Simulation summary

compound  space group  observed  method  longitudinal sound speed [km/s]  transverse sound speed cT [km/s]  θ_Debye [K]
monoclinic gallium telluride  C2/m  Debye temperature 158 K (monoclinic)  r2SCAN  2.42  1.44  128